Computed values

| Compound | Space group | System | Method | Remark | Result |
|---|---|---|---|---|---|
| amorphous InGaZnO4 of low density (5.53 g/cm³) | - | O atom (neighbours Ga at 1.84 Å (which has 4 O), Zn at 1.92 Å (4 O), In at 2.07 Å (5 O)), defect-free, quenched sample 8, 1 eV broadening, energy scale calibrated to ZnO's measured peak | LAK with a full core hole on r²SCAN geometries | such values missed their lab check; a learned potential made the glass | onset of the O K-edge absorption (where the cross-section reaches 0.25 Mb) 532.42 eV; centroid of the O K-edge absorption (over 528 to 548 eV) 538.36 eV; peak energy of the O K-edge absorption (the only peak) 534.8 eV |
| antipolar Pbca phase of ZrO2 with Ca and Nb substituted on 3.12% and 6.25% of the cation sites, respectively | - | stress-free, Zr29Nb2CaO64 SQS supercell, one configuration | HSE06 on r²SCAN+rVV10 geometries | not checked against measurements | energy relative to the polar Pca21 phase -7.3 meV per formula unit |
| aqueous Si-O scission with H3PO4 as the etching species (SiF3-OSiH3 cluster for SiO2) | - | 1 additional explicit water molecule(s), 1 M etchant, competing associative route other than the lowest path found | ωB97M-V/C-PCM//B3LYP-D4 | this method missed its lab check | Gibbs energy barrier at 25 °C (largest rise from the reactants or any minimum reached first) 58.1 kJ/mol |
| ordered Mg0.5Zn0.5O | Pmc2_1 | Pd at the Mg position (PdMg), chemically ordered alloy, growth conditions giving the lowest formation energy, Δμ(Pd) = 0 eV, Δμ(Mg) = -4.76 eV with respect to elemental Pd and Mg | r²SCAN with HSE06 band edges | the host itself is unstable; the chemical potentials are unsure; not checked against measurements | formation energy with Fermi level at valence band top (charge +2) -0.52 eV; formation energy with Fermi level at valence band top (charge +1) 0.10 eV; formation energy with Fermi level at valence band top (charge 0) 1.96 eV; formation energy with Fermi level at valence band top (charge -1) 5.16 eV; formation energy with Fermi level at valence band top (charge -2) 9.13 eV; formation energy with Fermi level in mid gap 1.96 eV |
| Zr-N bond breaking by aqueous HCl etchant on surface-oxidized Zr nitride (surface cluster model Zr(OH)3-NH2) | - | reactants plus 3 explicit H2O, preformed etchant complex conc. 1 M, incoming group attaches to the metal first | ωB97M-V/C-PCM//B3LYP-D4 | this method missed its lab check; includes the metal's uptake of water; the metal may hold too few waters | Gibbs energy of the second transition state relative to the separated reactants (Zr-O forms and Zr-N breaks, 25 °C) -135.2 kJ/mol |
| N on O's site in amorphous Ga-Zn oxide (Ga:Zn = 1:1) | - | at an O site originally bonded to Ga at 1.85 Å, Ga at 1.89 Å, Zn at 2.12 Å, Zn at 2.25 Å | r²SCAN | a learned potential made the glass; not checked against measurements, and a related check on crystals missed; a single hole may be bound too weakly; one site in one model; the holes would rather be in the valence band | transition level below conduction band (+1/0) 1.74 eV; transition level above valence band (+1/0) -0.14 eV |
| monoclinic HfO2 | - | As at the O position (AsO), mean over crystal directions, net defect charge +5, arsenic displaced on relaxation to a quasi-interstitial position by the empty threefold oxygen site, scattering by free electrons and holes omitted | r²SCAN + T-matrix and Boltzmann transport | this method missed its lab check on dopants that give free carriers; the defect's scattering is probably a little low; the host's anharmonic force constants fit less well than usual | lattice thermal conductivity at 300 K (1e17 defects/cm³) 13.0 W/(m K); lattice thermal conductivity at 300 K (1e18 defects/cm³) 12.9 W/(m K); lattice thermal conductivity at 300 K (1e19 defects/cm³) 12.1 W/(m K); lattice thermal conductivity at 300 K (1e20 defects/cm³) 8.40 W/(m K); lattice thermal conductivity at 300 K (1e21 defects/cm³) 3.79 W/(m K) |
| clean α-Al2O3(0001) surface | - | reaction Al(OiPr)3* + 3 H* (on O) → Al vacancy holding 3 H + Al(OiPr)3(g) at a top Al atom (originally bonded to 3 O), A = 1.37 nm² per surface cell | rev-vdW-DF2//r²SCAN+rVV10 | not checked against measurements | desorption energy of the etch product 7.00 eV |
| amorphous In-Ga-Zn oxide (In:Ga:Zn = 1:3:2) | - | O atom (bonded to 1 In, 1 Ga and 2 Zn; 2.60 Å from the defect) at an O vacancy holding one H (charge +1; as H on metal; the missing O was bonded to 2 Ga and 1 Zn; nearest metals Ga at 1.8 Å, Ga at 1.9 Å, Zn at 2.2 Å, Ga at 2.9 Å and Zn at 3.4 Å) | HSE06 on r²SCAN geometries | such values missed their lab check; a learned potential made the glass | quadrupole coupling C_Q of ¹⁷O -2.13 MHz |
| Ru(0001) (clean) | - | band of the antisymmetric Si-C stretch of CH3 bonded to Ru and Si (one mode per cell) at the reacting site after the step SiHMe3 → SiMe3* + H*, A_cell = 1.0 nm² | rev-vdW-DF2 | not checked against measurements; the product may have lower forms | infrared intensity (per cell, field normal to the surface) 0.0 km/mol |
| amorphous oxide of Ga and Zn in the atomic ratio 1:2 | - | O atom (bonded to 1 Ga and 3 Zn; 3.32 Å from the defect) at interstitial H (charge -1; as a hydroxyl; nearest metals Zn at 2.5 Å, Ga at 2.5 Å, Zn at 2.6 Å, Zn at 2.7 Å and Zn at 3.0 Å) | r²SCAN | not checked against measurements; a learned potential made the glass; metals trap two of the electrons, and in HSE06 such forms are almost never as stable as charge +1; includes a lasting rearrangement of the glass; without the cell's charged background, about 0.2 eV higher per unit of positive charge; with the core hole its sign may differ | initial-state O 1s binding-energy shift (relative to its element's mean in the defect-free film) 0.29 eV; initial-state O 1s binding-energy shift (relative to the same atom without the defect) 0.30 eV |
| Al(CH3)3 on Al/Ir-terminated IrAl(110) with 7.8 preadsorbed CH3 per nm² | - | lateral cell area: 1.02 nm² | rev-vdW-DF2 | an adsorbed state may be short-lived | net Bader charge on the adsorbate -0.01 e; work function change on adsorption 0.25 eV; highest harmonic wavenumber of the adsorbate 3002 cm-1 |
| a (001) superlattice of perovskite SrTiO3 and SrZrO3 | - | 1 and 3 cation planes in turn, stress-free | HSE06 on r²SCAN+rVV10 geometries | not checked against measurements | energy relative to 0.25 perovskite SrTiO3 + 0.75 perovskite SrZrO3 46.3 meV per formula unit |
| GaF3 in amorphous form | - | ligand transfer F* + Hacac → acac* + HF, which hands acac to a top Ga atom (originally bonded to 5 F), A = 1.39 nm² per surface cell | rev-vdW-DF2//r²SCAN+rVV10 | not checked against measurements; one site of one small amorphous model | adsorption energy before reaction (negative if bound) -1.38 eV; reaction energy (from the separated reactants to the separated products, in the surface's lowest form found) -0.84 eV |
| reaction 1/3 [CuCl]3(g) + 1/2 HCHO(g) → Cu(s) + 1/2 CO(g) + HCl(g) | - | - | r²SCAN+rVV10//rev-vdW-DF2 | this method missed its lab check, putting depositions too far uphill | electronic reaction energy -0.11 eV; reaction free energy with each gas at 1 bar (200 °C) -0.55 eV; reaction free energy with each gas at 1 bar (300 °C) -0.63 eV; reaction free energy with each gas at 1 bar (400 °C) -0.71 eV |
| the reaction MoN(PF3)3* → Mo(PF3)3* + N* on Mo/N-terminated β-Mo2N(001) | - | - | optB88-vdW//rev-vdW-DF2 | this method puts whole depositions too far uphill; the program warned about an electronic state | reaction energy (each species adsorbed separately) -0.31 eV |
| GB diffusion of Ti in the Σ5 (210)[001] symmetric tilt GB of fcc Al | - | - | r²SCAN | this method missed its lab check | segregation energy from its most stable site in bulk Al (negative if bound) -0.19 eV |
| vapor-phase protonolysis (C5H5)Ru(CO)2Et + CH3SH → Ru(C2H5)(CH3S)(CO)2 + CpH | - | - | transition-state theory with Eckart tunneling on ωB97M-V//ωB97X-D3(BJ) | this method missed its lab check on rates; part of the path wasn't followed, so the barrier may be higher | log10 of the rate constant in cm³ molecule⁻¹ s⁻¹ (100 °C, high-pressure limit) -32.9; log10 of the rate constant in cm³ molecule⁻¹ s⁻¹ (200 °C, high-pressure limit) -29.1; log10 of the rate constant in cm³ molecule⁻¹ s⁻¹ (300 °C, high-pressure limit) -26.6; log10 of the rate constant in cm³ molecule⁻¹ s⁻¹ (400 °C, high-pressure limit) -24.9 |
| process H2O2 + Si(OH)(NHSiH3)3 → SiH3(NH2) + Si(OH)(OOH)(NHSiH3)2 in the aqueous phase | - | 1 M undissociated species in pure water, implicit solvent only | r²SCAN-D4/SMD//B3LYP-D4 | checked against only a few measurements | Gibbs energy of reaction at 25 °C -22.4 kJ/mol |
| cubic GaP | - | interstitial Al (Al_i), net charge +1 e | HSE | - | on-site force constant of Al (softest direction) 8.3 eV/Å²; on-site force constant of Al (intermediate direction) 8.3 eV/Å²; on-site force constant of Al (stiffest direction) 14.8 eV/Å² |
| amorphous In-Ga-Zn oxide (In:Ga:Zn = 2:1:1) | - | O atom (neighbours In at 2.12 Å (which has 5 O), In at 2.19 Å (6 O), In at 2.20 Å (6 O), In at 2.24 Å (6 O)), defect-free, quenched sample 8 | HSE06 ΔSCF on r²SCAN geometries | not checked against measurements; a learned potential made the glass | core-level O 1s binding-energy shift (relative to its element's mean in the defect-free film) -0.19 eV |
| Pca2₁ HfO2 with an uncompensated oxygen-vacancy concentration of 3.12% of the O sublattice | - | (111) film at +2% biaxial strain, Hf32O62 cell, lowest unconstrained path found for polarization reversal in 32 formula units | r²SCAN+rVV10 | not checked against measurements; the saddle is unconfirmed; a path that begins at a vacancy wasn't tried | switching barrier 27.8 meV per formula unit |
| SiHCl3 adsorbed on the PF3-precovered Si-terminated NiSi2(111) surface (1.7 PF3/nm²) | - | lateral cell area: 1.15 nm² | rev-vdW-DF2 | - | Cl-Si bond length within the adsorbate 2.05 Å; Si-H bond length within the adsorbate 1.48 Å |
| InGaZnO4 (R3m) with Tl on 11.1% of the Zn sites (1.4×10²¹ cm⁻³) | - | crystal with Ga and Zn in separate layers, periodic array of neutral dopants, at the undoped r2SCAN lattice, no spin-orbit coupling | LAK on r²SCAN geometries | not checked against measurements | Fermi level above the conduction band edge (undoped host with as many electrons in rigid bands) 1.309 eV; density of states at the Fermi level (undoped host with as many electrons in rigid bands) 2.1e+21 per eV per cm³ |
| unmodified cobalt (0001) | - | ordered monolayer of the carboxylic acid C13H10O2 (R-COOH → RCOO* + ½ H2, R = biphenyl-4-yl), 3.81 molecules per square nanometre, with 2 in the computational cell | optB88-vdW on rev-vdW-DF2 geometries | not checked against measurements; noisy by about 0.05 eV | work function of the uncoated surface 5.23 eV |
| substitutional indium on an molybdenum site in a-Mo2C | - | site-averaged | RPBE on r²SCAN geometries | not checked against measurements; a learned potential made the glass; only 2 sites gave a value; sites were chosen for an easy hop of the host's atom | barrier to hop into a neighbouring Mo vacancy 0.33 eV; activation energy of the vacancy hop relative to Mo's own (barrier difference less binding) -1.30 eV |
| V_O carrying 2 extra F atoms near the Al2O3 interface with cation-terminated In0.5Ga0.5As(001) | - | d = 0.1 Å into In0.5Ga0.5As, measured from interface 1 (Al2O3 on the upper, cation-terminated (001) face of In0.5Ga0.5As) | HISS | one site in one model; one charge is only metastable; a nearby site is lower; a lower state of another sort isn't counted; the same calculation in HSE06 missed its lab check | transition level above valence band of In0.5Ga0.5As (0/-2) 1.29 eV |
| NTa | P-6m2 | decohesion at a (10-10) layer of copper atoms substituting for tantalum, WC-type structure, 2.95 Cu per nm² or 1 per 4 primitive cells of the plane, neutral cell, cut between atomic planes 1.70 Å apart, with N outermost on one side and Ta on the other, with Cu in the crystal before cleaving | r²SCAN | r2SCAN probably overstates the clean faces' magnetism | Bader charge of Cu 0.48 e; shortest Cu-N distance 2.323 Å; expansion normal to the sheet 0.01 Å |
| hydroxylated α-cristobalite SiO2(101) (single silanols, 4.9 OH/nm²) | - | band of the Hf-O stretch of O bonded to Hf and Si (mixed with the Hf-O stretch of OH bonded to Hf; one mode per cell) at the reacting site after the step Hf-O-H* + SiH(NMe2)3 → Hf-O-SiH(NMe2)2* + HNMe2 (earlier: HfCl4 binds at O-H and loses Cl as HCl, then H2O replaces the grafted group's Cl with OH, releasing HCl (three times)), A_cell = 1.6 nm² | GGA-PBEsol | such values missed their lab check in r2SCAN+rVV10; the product may have lower forms; less sure, as it couples to atoms that were held | harmonic wavenumber 545 cm-1 |
| H-covered Ge(111) with one adatom bound to each topmost Ge | - | etch step (*Ge)3Ge(OH) + H2O(g) + H2O(g) → (*Ge)2Ge(OH)2 + *GeH + H2O(g) (H2O breaking the Ge-Ge back bond, with a second H2O as the proton's relay), 1.25 nm² slab model | HSE06-D3(BJ)//r²SCAN+rVV10 | r2SCAN+rVV10 missed its lab check on barriers | activation barrier (from the adsorbed state) 2.88 eV; transition-state energy (relative to the separated reactants) 2.01 eV; reverse barrier (from the adsorbed products) 1.49 eV |
| the reaction RuCl2(CO)2* → RuCl(CO)2* + Cl* on Al/Ru-terminated RuAl(110) | - | - | r²SCAN+rVV10//rev-vdW-DF2 | this method puts whole depositions too far uphill; the slab's lower magnetic state isn't used | reaction energy (each species adsorbed separately) 0.01 eV |
| N on Si's site with added H near the interface of pseudomorphic Si0.75Ge0.25 on Si(001) | - | 3.1 Å from interface 1 on the Si0.75Ge0.25 side | r²SCAN | one site in one model; shallow levels aren't counted | stable charge across the gap of Si0.75Ge0.25 0.00 e |